wurtzite Al0.75Sc0.25N with Ga on 33.3% of the cation sites, stress-free, one quasi-random Al20Ga16Sc12N48 cell | LDA | static permittivity perpendicular to c (at fixed strain) 9.97 | static permittivity along c (at fixed strain) 12.46